tetragonal Cu3BiS4 [I-42m, #121] by HSE06 => calculated band gap 0.00 eV
SrMnSeO6 [P312], on the lattice of SrMnSO6 by HSE06 => largest spin moment on one atom 2.641 μB
trigonal Mg3Pd4Ga2 [P-3m1, #164], (0001) in-plane biaxial strain of -1.2% by HSE12 => volume 15.3 Å³ per atom
R-niobia, ε_biax = +2% in the (010) plane, all other strains zero by vdW-DF2 => calculated smallest direct gap 2.790 eV; vs lab value: unstrained Nb2O5 (orthorhombic, Pbam): band gap = 3.5 eV